Computed values

Within r²SCAN+rVV10, fluorine replacing oxygen in MgMnC2O6 (R-3, rhombohedral) (1 of 18 replaced) is found to have a net spin moment of the cell of 14 μB and a largest spin moment on one atom of 4.446 μB.